r2SCAN predicts that tetragonal Ti5VZn2 [I4/mmm, no. 139] has an average Bader charge of Ti of 0.58 e, an average Bader charge of V of -0.89 e and an average Bader charge of Zn of -1.00 e. r2SCAN predicts that tetragonal La2Co2SnSi [P4mm, no. 99] has a local magnetic moment on Co of 1.48 Bohr magnetons. Experiment gives K3Sb (P63/mmc) a density of 2.36 g/cm³ (hexagonal, X-ray density) and a formation enthalpy of -188 kJ/mol, or -0.487 eV/atom (hexagonal DO18, 298 K). r²SCAN+rVV10 predicts that K3Sb [P63/mmc] has a distance to the convex hull of 0.0 meV per atom, a cohesive energy of 1.94 eV per atom, a crystal density of 2.36 g/cm³ and a spin-orbit-corrected formation energy per atom of -0.552 eV per atom. r²SCAN+rVV10 gives orthorhombic Na3BaSr2Sb3 [Amm2, no. 38] a C11 of 68.2 GPa, a C12 of 18.9 GPa, a C13 of 18.9 GPa, a C22 of 58.6 GPa, a C23 of 14.4 GPa and a C33 of 54.7 GPa. r²SCAN+rVV10 gives tetragonal CsMg4Sb2As [P4/mmm, no. 123] an electron band mass of 0.33 m0. r2SCAN gives tetragonal TaNb2Ru5B2 [P4/mbm, no. 127] a magnitude of e²qQ/h at the Nb site of 42.1 MHz, a frequency of the uppermost Nb NQR line of 6.81 MHz, a Vzz(B) of -0.14 ×10²¹ V/m², a quadrupole asymmetry parameter for boron of 0.41, a magnitude of e²qQ/h at the B site of 0.136 MHz and a frequency of the uppermost B NQR line of 0.070 MHz. r2SCAN predicts that tetragonal Y2MgS3 [I4/mmm, no. 139] has an imaginary dielectric function ε2 (interband only) at 0.5 eV of 2.6, an imaginary dielectric function ε2 (interband only) at 0.75 eV of 22, an imaginary dielectric function ε2 (interband only) at 1 eV of 14, an imaginary dielectric function ε2 (interband only) at 1.25 eV of 6.7, an imaginary dielectric function ε2 (interband only) at 1.5 eV of 2.2 and an imaginary dielectric function ε2 (interband only) at 2 eV of 3.1. r2SCAN predicts that B-tantala [C2/c, no. 15] has an avg. Bader vol. (Ta) of 9.2 Å^3 and an avg. Bader vol. (O) of 13.1 Å^3. r²SCAN+rVV10 gives trigonal CsTl2Sb2Cl9 [P-3m1, no. 164] a formation energy of -1.33 eV per atom. HSE06 gives orthorhombic Mn6O5F7 [Amm2, no. 38] a calculated VBM–CBM gap of 0.00 eV. r²SCAN+U predicts that triclinic CuV6O15 [P-1, no. 2] has a Cu 3d orbital occupancy per atom of 9.4, a centre of gravity of the occupied Cu 3d states with respect to the Fermi energy of -1.80 eV, a V 3d orbital occupancy per atom of 2.9, a centre of gravity of the occupied V 3d states with respect to the Fermi energy of -4.92 eV, an O 2p orbital occupancy per atom of 4.8 and a centre of gravity of the occupied O 2p states with respect to the Fermi energy of -4.41 eV. r²SCAN+U predicts that gaudefroyite (Ca4Mn3O3(BO3)3(CO3)) has a valence band edge splitting ΔEv between spin channels of 1.77 eV and an opposite-spin CBM relative to the overall CBM of 1.19 eV. r2SCAN predicts that CaPd3Sn [Cmcm] has a Pd 4d orbital occupancy per atom of 9.4, a centre of gravity of the occupied Pd 4d states with respect to the Fermi energy of -2.95 eV, a Sn 5s orbital occupancy per atom of 1.5, a centre of gravity of the occupied Sn 5s states with respect to the Fermi energy of -7.80 eV, a Sn 5p orbital occupancy per atom of 2.8 and a centre of gravity of the occupied Sn 5p states with respect to the Fermi energy of -3.43 eV. r2SCAN predicts that SrAu10Al2 [Fmmm] has a C11 of 169 GPa, a C12 of 76.9 GPa, a C13 of 74.9 GPa, a C22 of 171 GPa, a C23 of 96.6 GPa and a C33 of 114 GPa. r2SCAN gives triclinic Ba7Ta3O15 [P1, no. 1] a calculated volume deformation potential of the minimum direct band gap of 0.20 eV and a bulk modulus under hydrostatic loading of 81.8 GPa. r2SCAN predicts that the 121Sb Mössbauer spectrum of Ti2Pd9Sb [P4/mmm] has a Sb isomer shift δ (vs. InSb) of 0.79 mm/s, an eQV_zz(Sb) of -1.43 mm/s, a Vzz(Sb) of 3.27 ×10²¹ V/m² and a quadrupole asymmetry parameter for antimony of 0.00.